Compound  Space group  System  Method  Remark  Result
wurtzite BeO  P63mc  vacancy of O, net spin 1 μB at charge +1 and 0 μB at charge 0  HSE06 + one-dimensional multiphonon theory  such values missed their lab check badly, and real capture can be far faster  direct NMP hole capture cross section, 300 K, charge state 0 4e-21 cm²; direct NMP hole capture cross section, 150 K, charge state 0 3.9e-21 cm²; direct NMP hole capture cross section, 450 K, charge state 0 7.1e-21 cm²; C_p (300 K, direct multiphonon capture, defect charge q = 0 before capture) 3.8e-14 cm³/s; local Arrhenius activation energy of the cross-section for capturing a hole at charge 0, near 300 K 0.02 eV
zinc-blende CdTe  F-43m  vacancy of Cd, net spin 1 μB at charge -1 and 0 μB at charge -2  HISS + one-dimensional multiphonon theory with HSE06 coupling  one charge is never the lowest (negative U); other routes probably dominate; such values missed their lab check badly, and real capture can be far faster  direct MPE electron capture cross section at 300 K (initial charge -1) 9.3e-24 cm²
monoclinic ZrO2  P21/c  C_i, net spin 1 μB at charge +3 and 0 μB at charge +2, in a metastable form at charge +2  r²SCAN + one-dimensional multiphonon theory with HSE06 coupling  one charge is never the lowest (negative U); the host also self-traps holes; from an extrapolated curve; the repulsion is overstated; such values missed their lab check badly, and real capture can be far faster  direct NMP hole capture cross section, 300 K, charge state +2 4.7e-19 cm²
quartz (SiO2)  P3221  nearest-neighbor F_O–C_O pair, net spin 0 μB at charge +1 and 1 μB at charge 0  HISS + one-dimensional multiphonon theory with HSE06 coupling  depends on where the coupling is taken; such values missed their lab check badly, and real capture can be far faster  direct NMP hole capture cross section, 300 K, charge state 0 1.3e-16 cm²
AlN  -  Al_N, net spin 1 μB at charge -1 and 0 μB at charge -2  r²SCAN + one-dimensional multiphonon theory with HSE06 coupling  other routes probably dominate; depends on where the coupling is taken; such values missed their lab check badly, and real capture can be far faster  direct MPE electron capture cross section at 300 K (initial charge -1) 1.6e-20 cm²
bixbyite In2O3  -  Re_In, on the In site with 6 O neighbours at a mean 2.19 Å, net spin 1 μB at charge +3 and 2 μB at charge +2  r²SCAN + one-dimensional multiphonon theory with HSE06 coupling  from an extrapolated curve; such values missed their lab check badly, and real capture can be far faster  direct MPE electron capture cross section at 300 K (initial charge +3) 2.4e-14 cm²
Si2N2O  Cmc21  Bi_Si, net spin 1 μB at charge 0 and 0 μB at charge -1  HSE06 + one-dimensional multiphonon theory  other routes probably dominate; depends on where the coupling is taken; such values missed their lab check badly, and real capture can be far faster  direct NMP hole capture cross section, 300 K, charge state -1 3.1e-17 cm²; direct NMP hole capture cross section, 150 K, charge state -1 2.3e-17 cm²; direct NMP hole capture cross section, 450 K, charge state -1 5.7e-17 cm²; C_p (300 K, direct multiphonon capture, defect charge q = -1 before capture) 2.4e-10 cm³/s; local Arrhenius activation energy of the cross-section for capturing a hole at charge -1, near 300 K 0.03 eV
GaAs  -  nearest-neighbor V_As–B_Ga pair, net spin 0 μB at charge +1 and 1 μB at charge 0, in a metastable form at charge 0  DD-r²SCAN + one-dimensional multiphonon theory with HSE06 coupling  from an extrapolated curve; other routes probably dominate; such values missed their lab check badly, and real capture can be far faster  direct NMP hole capture cross section, 300 K, charge state 0 2.6e-21 cm²
cubic BN  -  H_i, net spin 1 μB at charge 0 and 0 μB at charge -1, in a metastable form at charge -1  r²SCAN + one-dimensional multiphonon theory with HSE06 coupling  such values missed their lab check badly, and real capture can be far faster  direct MPE electron capture cross section at 300 K (initial charge 0) 2e-14 cm²
Si  -  nearest-neighbor Ga_Si–Al_Si pair, net spin 1 μB at charge -1 and 0 μB at charge -2  HSE06 + one-dimensional multiphonon theory  the pair isn't bound at some charges; such values missed their lab check badly, and real capture can be far faster  direct MPE electron capture cross section at 300 K (initial charge -1) 8.3e-18 cm²; direct MPE electron capture cross section at 150 K (initial charge -1) 4.2e-18 cm²; direct MPE electron capture cross section at 450 K (initial charge -1) 1e-17 cm²; electron capture coefficient C_n at 300 K by direct multiphonon capture, initial charge state -1 1.7e-10 cm³/s; activation energy of the electron capture cross-section near 300 K, charge state -1 0.02 eV
rutile TiO2  -  Ru_Ti, net spin 1 μB at charge -1 and 0 μB at charge -2  HISS + one-dimensional multiphonon theory with HSE06 coupling  depends on the cell's size; other routes probably dominate; such values missed their lab check badly, and real capture can be far faster  direct MPE electron capture cross section at 300 K (initial charge -1) 9.2e-19 cm²
GaN  -  nearest-neighbor F_i–V_Ga pair, net spin 2 μB at charge 0 and 1 μB at charge -1  HISS + one-dimensional multiphonon theory with HSE06 coupling  the same atoms are lower as another defect; the spin is unsure; from an extrapolated curve; such values missed their lab check badly, and real capture can be far faster  direct MPE electron capture cross section at 300 K (initial charge 0) 1.3e-21 cm²
zircon-type HfSiO4  -  Mn_Hf, net spin 4 μB at charge +1 and 3 μB at charge 0  r²SCAN + one-dimensional multiphonon theory with HSE06 coupling  the spin is unsure; from an extrapolated curve; other routes probably dominate; such values missed their lab check badly, and real capture can be far faster  direct NMP hole capture cross section, 300 K, charge state 0 3.2e-19 cm²
4H-SiC  P63mc  B on C's site next to Mg on Si's site, on the hexagonal site of Si and the quasi-cubic site of C, net spin 2 μB at charge +1 and 1 μB at charge 0, in a metastable form at charge +1  HISS + one-dimensional multiphonon theory with HSE06 coupling  one charge is never the lowest (negative U); from an extrapolated curve; such values missed their lab check badly, and real capture can be far faster  direct NMP hole capture cross section, 300 K, charge state 0 6.3e-15 cm²
baddeleyite-type HfO2  -  nearest-neighbor V_O–Si_Hf pair, on the O site with 3 Hf neighbours at a mean 2.08 Å, net spin 1 μB at charge +1 and 0 μB at charge 0, in a metastable form at charge +1  DD-r²SCAN + one-dimensional multiphonon theory with HSE06 coupling  one charge is never the lowest (negative U); depends on where the coupling is taken; such values missed their lab check badly, and real capture can be far faster  direct MPE electron capture cross section at 300 K (initial charge +1) 8.3e-16 cm²
InGaZnO4  P2/m  Al on Ga's site next to interstitial F, with its cations ordered, net spin 2 μB at charge +1 and 1 μB at charge 0  HISS + one-dimensional multiphonon theory with HSE06 coupling  the same atoms are lower as another defect; from an extrapolated curve; other routes probably dominate; such values missed their lab check badly, and real capture can be far faster  direct MPE electron capture cross section at 300 K (initial charge +1) 2.7e-21 cm²
zinc-blende SiGe  F-43m  Au on Si's site, an ordered alloy, net spin 2 μB at charge +1 and 1 μB at charge 0  r²SCAN + one-dimensional multiphonon theory with HSE06 coupling  the spin is unsure; a lower electronic state was found; such values missed their lab check badly, and real capture can be far faster  direct NMP hole capture cross section, 300 K, charge state 0 2.1e-14 cm²
cubic Y2O3  -  Cu_Y, on the Y site with 6 O neighbours at a mean 2.28 Å, net spin 2 μB at charge 0 and 1 μB at charge -1, in a metastable form at charge -1  HISS + one-dimensional multiphonon theory with HSE06 coupling  the carrier changes its orbital on the way; the host also self-traps holes; other routes probably dominate; such values missed their lab check badly, and real capture can be far faster  direct NMP hole capture cross section, 300 K, charge state -1 1.1e-15 cm²
tetragonal GeO2  -  Fe_Ge, net spin 3 μB at charge +1 and 2 μB at charge 0  HSE06 + one-dimensional multiphonon theory  other routes probably dominate; such values missed their lab check badly, and real capture can be far faster  direct NMP hole capture cross section, 300 K, charge state 0 8.9e-23 cm²; direct NMP hole capture cross section, 150 K, charge state 0 1e-22 cm²; direct NMP hole capture cross section, 450 K, charge state 0 9.7e-23 cm²; C_p (300 K, direct multiphonon capture, defect charge q = 0 before capture) 9.2e-16 cm³/s; local Arrhenius activation energy of the cross-section for capturing a hole at charge 0, near 300 K 0.00 eV
β-Si3N4  -  Tc_Si, net spin 0 μB at charge -1 and 1 μB at charge -2  HSE06 + one-dimensional multiphonon theory  the carrier changes its orbital on the way; from an extrapolated curve; such values missed their lab check badly, and real capture can be far faster  direct MPE electron capture cross section at 300 K (initial charge -1) 1.1e-17 cm²; direct MPE electron capture cross section at 150 K (initial charge -1) 1.5e-18 cm²; direct MPE electron capture cross section at 450 K (initial charge -1) 2.5e-17 cm²; electron capture coefficient C_n at 300 K by direct multiphonon capture, initial charge state -1 1.5e-10 cm³/s; activation energy of the electron capture cross-section near 300 K, charge state -1 0.06 eV
alpha-Al2O3  R-3c  Bi on Al's site, net spin 0 μB at charge 0 and 1 μB at charge -1  HSE06 + one-dimensional multiphonon theory  depends on where the coupling is taken; such values missed their lab check badly, and real capture can be far faster  direct MPE electron capture cross section at 300 K (initial charge 0) 3.8e-18 cm²; direct MPE electron capture cross section at 150 K (initial charge 0) 4.5e-18 cm²; direct MPE electron capture cross section at 450 K (initial charge 0) 3.5e-18 cm²; electron capture coefficient C_n at 300 K by direct multiphonon capture, initial charge state 0 7.2e-11 cm³/s; activation energy of the electron capture cross-section near 300 K, charge state 0 -0.01 eV
InP  -  Ni_In, net spin 3 μB at charge 0 and 2 μB at charge -1  r²SCAN + one-dimensional multiphonon theory with HSE06 coupling  other routes probably dominate; such values missed their lab check badly, and real capture can be far faster  direct NMP hole capture cross section, 300 K, charge state -1 3.6e-16 cm²
cubic diamond (C)  -  nearest-neighbor H_i–Si_C pair, net spin 1 μB at charge 0 and 0 μB at charge -1, in a metastable form at charge -1  r²SCAN + one-dimensional multiphonon theory with HSE06 coupling  the pair isn't bound at some charges; other routes probably dominate; such values missed their lab check badly, and real capture can be far faster  direct MPE electron capture cross section at 300 K (initial charge 0) 1.4e-20 cm²
zircon-type ZrSiO4  -  Y_Zr, net spin 1 μB at charge 0 and 0 μB at charge -1  HISS + one-dimensional multiphonon theory with HSE06 coupling  the carrier changes its orbital on the way; from an extrapolated curve; other routes probably dominate; near or past the s-wave limit, so it only shows fast capture; such values missed their lab check badly, and real capture can be far faster  direct NMP hole capture cross section, 300 K, charge state -1 2e-14 cm²
ZnO  -  nearest-neighbor H_i–V_Zn pair, net spin 1 μB at charge 0 and 0 μB at charge -1  r²SCAN + one-dimensional multiphonon theory with HSE06 coupling  depends on the cell's size; near or past the s-wave limit, so it only shows fast capture; such values missed their lab check badly, and real capture can be far faster  direct NMP hole capture cross section, 300 K, charge state -1 1.2e-13 cm²
MgO  -  Ag_Mg, net spin 2 μB at charge +1 and 1 μB at charge 0  r²SCAN + one-dimensional multiphonon theory with HSE06 coupling  from an extrapolated curve; other routes probably dominate; depends on where the coupling is taken; such values missed their lab check badly, and real capture can be far faster  direct NMP hole capture cross section, 300 K, charge state 0 6.2e-19 cm²
beta-Ga2O3  C2/m  Os_Ga, on the Ga site with 6 O neighbours at a mean 2.00 Å, net spin 3 μB at charge +2 and 2 μB at charge +1  HSE06 + one-dimensional multiphonon theory  the host also self-traps holes; the repulsion is overstated; such values missed their lab check badly, and real capture can be far faster  direct NMP hole capture cross section, 300 K, charge state +1 3.8e-24 cm²; direct NMP hole capture cross section, 450 K, charge state +1 5e-23 cm²; C_p (300 K, direct multiphonon capture, defect charge q = +1 before capture) 2.3e-17 cm³/s; local Arrhenius activation energy of the cross-section for capturing a hole at charge +1, near 300 K 0.16 eV
diamond-cubic Ge  Fd-3m  S on Ge's site next to a vacancy of Ge, net spin 1 μB at charge -1 and 0 μB at charge -2  HISS + one-dimensional multiphonon theory with HSE06 coupling  other routes probably dominate; such values missed their lab check badly, and real capture can be far faster  direct MPE electron capture cross section at 300 K (initial charge -1) 6e-17 cm²
rhombohedral AlLaO3  R-3c  Mg_Al, net spin 1 μB at charge 0 and 0 μB at charge -1  HSE06 + one-dimensional multiphonon theory  from an extrapolated curve; other routes probably dominate; such values missed their lab check badly, and real capture can be far faster  direct NMP hole capture cross section, 300 K, charge state -1 5.8e-16 cm²; direct NMP hole capture cross section, 150 K, charge state -1 4.4e-16 cm²; direct NMP hole capture cross section, 450 K, charge state -1 7.1e-16 cm²; C_p (300 K, direct multiphonon capture, defect charge q = -1 before capture) 4.2e-09 cm³/s; local Arrhenius activation energy of the cross-section for capturing a hole at charge -1, near 300 K 0.02 eV
HfZrO4  Pc  Ta on Hf's site next to interstitial H, net spin 0 μB at charge 0 and 1 μB at charge -1, in a metastable form at charge -1  HSE06 + one-dimensional multiphonon theory  such values missed their lab check badly, and real capture can be far faster  direct MPE electron capture cross section at 300 K (initial charge 0) 3.9e-15 cm²; direct MPE electron capture cross section at 150 K (initial charge 0) 5.9e-15 cm²; direct MPE electron capture cross section at 450 K (initial charge 0) 2.8e-15 cm²; electron capture coefficient C_n at 300 K by direct multiphonon capture, initial charge state 0 3.3e-08 cm³/s; activation energy of the electron capture cross-section near 300 K, charge state 0 -0.02 eV
hexagonal La2O3  P-3m1  Ti_La, net spin 1 μB at charge 0 and 0 μB at charge -1, in a metastable form at charge 0  r²SCAN + one-dimensional multiphonon theory with HSE06 coupling  the spin is unsure; one vibration describes it poorly; such values missed their lab check badly, and real capture can be far faster  direct MPE electron capture cross section at 300 K (initial charge 0) 5.1e-18 cm²
rutile SnO2  P42/mnm  Hg on Sn's site, net spin 1 μB at charge +1 and 2 μB at charge 0  HISS + one-dimensional multiphonon theory with HSE06 coupling  other routes probably dominate; such values missed their lab check badly, and real capture can be far faster  direct MPE electron capture cross section at 300 K (initial charge +1) 1.7e-21 cm²; direct NMP hole capture cross section, 300 K, charge state 0 4e-18 cm²